Computed values

- Mg₁₄O₁₆VZn [Pmmm, orthorhombic]: r2SCAN+U shifted to the HSE06 gap refractive index n (λ → ∞) 1.75, electronic part of the relative permittivity (εel) 3.06, real part of the complex refractive index at 589 nm 1.77, double refraction at long wavelengths 0.013, refractive-index anisotropy at 589 nm 0.016, constringence 53
- Br₂Cl₅K₃Mn₂ [I4/mmm, tetragonal]: r2SCAN+U+rVV10 shifted to the HSE06 gap refractive index n (λ → ∞) 1.72, electronic part of the relative permittivity (εel) 2.96, real part of the complex refractive index at 589 nm 1.75, double refraction at long wavelengths 0.010, refractive-index anisotropy at 589 nm 0.011, constringence 37
- AsCdCsO₄ [R3̄, rhombohedral]: r2SCAN shifted to the HSE06 gap refractive index n (λ → ∞) 1.70, electronic part of the relative permittivity (εel) 2.90, real part of the complex refractive index at 589 nm 1.73, double refraction at long wavelengths 0.000, refractive-index anisotropy at 589 nm 0.001, constringence 41
- CoCsF₆ [C2/m, monoclinic]: r2SCAN+U shifted to the HSE06 gap refractive index n (λ → ∞) 1.73, electronic part of the relative permittivity (εel) 2.98, real part of the complex refractive index at 589 nm 1.80, double refraction at long wavelengths 0.021, refractive-index anisotropy at 589 nm 0.025, constringence 11